Simulation summary

bare GaAs (110) substrate, N atom (bonded to 2 C and Hf, and to Ga of the surface) of intact adsorbed HfCp(NMe2)3, coverage 0.74 per nm²
functional: r2SCAN ΔSCF on r2SCAN+rVV10 geometries
remark: not checked against measurements
core-level N 1s binding-energy shift (relative to N bonded to 2 C and Hf in gaseous HfCp(NMe2)3, a mean over 3 such atoms): 0.60 eV
initial-state part of the N 1s shift (relative to N bonded to 2 C and Hf in gaseous HfCp(NMe2)3, a mean over 3 such atoms): 2.23 eV
final-state (screening) part of the N 1s shift (relative to N bonded to 2 C and Hf in gaseous HfCp(NMe2)3, a mean over 3 such atoms): -1.63 eV

a-InGaZnO (In:Ga:Zn = 5:1:6), Zn atom (bonded to 4 O; 3.96 Å from the defect) at an O vacancy holding one H (charge +1; as H on metal; the missing O was bonded to 2 In and 2 Zn; nearest metals In at 1.8 Å, In at 2.1 Å, Zn at 2.4 Å, Zn at 2.7 Å and Zn at 2.9 Å)
functional: LAK on r2SCAN geometries
remark: such values missed their lab check; a learned potential made the glass; includes a lasting rearrangement of the glass
quadrupole coupling C_Q of ⁶⁷Zn: -9.1 MHz

surface reaction HCOOH(ads) → COOH(ads) + H(ads) on Ru(10-15) precovered with 1.8 ethylcyclopentadienyl groups per nm², 1.69 nm² cell
functional: harmonic transition-state theory on rev-vdW-DF2
remark: this method missed its lab check on clean surfaces' barriers; any barrier to entering the layer is left out; the saddle is mainly another motion than the bond's breaking
log10 of the reaction probability per collision from the gas (300 °C, if the layer doesn't block it): 0.0

polar-face SiO₂/4H-SiC interface model 4, C atom (bonded to 1 P at 1.80 Å and 3 Si at 1.90 to 1.96 Å; bonded to the added P; 1.3 Å into the 4H-SiC from the interface at the Si face (0001) of 4H-SiC) at a C dangling bond (backed by three C, a C on a Si site of the top layer) with P in place of the C (charge +1; spin moment 1 μB; 0.8 Å into the 4H-SiC from the interface at the Si face (0001) of 4H-SiC) in a stack
functional: HSE
remark: one small model of the interface
intrinsic-atomic-orbital (IAO) charge of C (ground state): -1.01 e

amorphous In-Ga mixed oxide with a molar In-to-Ga ratio of 2:1, Ga atom (bonded to 5 O at 1.90 to 2.10 Å), defect-free, quenched sample 5
functional: r2SCAN with semicore states
remark: such values missed their lab check; a learned potential made the glass
quadrupole coupling C_Q of ⁷¹Ga: 11.1 MHz

aniline adsorbed on α-quartz SiO2(10-10) with 7.6 vicinal silanols per nm², coverage 0.76 per nm², intact
functional: rev-vdW-DF2//r2SCAN+rVV10
remark: the same calculation in r2SCAN+rVV10 missed its lab check
adsorption energy (negative if bound): -0.73 eV

gaseous NiCl2(tmeda)⁺, quartet, cation of: dichloro(tetramethylethylenediamine)nickel
functional: ωB97X-D3(BJ)
remark: a ground state's spin is unsure
Hirshfeld charge on the Ni atom: 0.37 e
Hirshfeld charge on each Cl atom: -0.12 e
Hirshfeld charge on the tetramethylethylenediamine ligand: 0.86 e
Hirshfeld spin population on the Ni atom: 1.90
Hirshfeld spin population on each Cl atom: 0.36
Hirshfeld spin population on the tetramethylethylenediamine ligand: 0.38

amorphous Ga-Zn oxide (Ga:Zn = 2:1), 96 O atoms, defect-free, quenched sample 3
functional: LAK on r2SCAN geometries
remark: such values missed their lab check; a learned potential made the glass
mean size of the quadrupole coupling C_Q of ¹⁷O (over all): 4.39 MHz
mean size of the quadrupole coupling C_Q of ¹⁷O (over the 73 bonded to 3 metals): 4.77 MHz
mean size of the quadrupole coupling C_Q of ¹⁷O (over the 21 bonded to 4 metals): 2.94 MHz